[r2SCAN meta-GGA] Mn2CuGa (111) surface (P4/mmm): surface energy γ = 1.4 J/m²
[r2SCAN meta-GGA] ordered W0.5Mo0.5Re2C2 (10-11) surface (P-6m2): surface energy γ = 3.7 J/m²
[r2SCAN meta-GGA] Ti2CuZn3 (P63/mmc), (0001) surface: surface energy γ = 1.9 J/m²
[r2SCAN meta-GGA] HfFe4Si2 (120) surface (Pnnm): surface energy γ = 2.4 J/m²
[r2SCAN+D4] LiCdBi (201) surface (Pnma): surface energy γ = 0.4 J/m²
[r2SCAN+rVV10] ordered Mg0.125Hg0.875Te (11-23) surface (R3m): surface energy γ = 0.3 J/m²
[r2SCAN meta-GGA] Mo4CP2 (201) surface (Pbam): surface energy γ = 1.6 J/m²
[DFT (PBEsol)] NbFe2AlC2 (20-21) surface (P63/mmc), spin polarisation off: surface energy γ = 2.3 J/m²
[r2SCAN meta-GGA] ordered NbMn2Sn0.75Ge0.25 (110) surface (Pm-3m): surface energy γ = 1.4 J/m²
[r2SCAN+rVV10] Ni4Pd (001) surface (Immm): surface energy γ = 2.4 J/m²
[r2SCAN meta-GGA] ordered Mg0.5Zn0.5Se (320) surface (Pna21): surface energy γ = 0.4 J/m²
[r2SCAN meta-GGA] cubic double perovskite barium bismuth oxide (110) surface: surface energy γ = 0.6 J/m²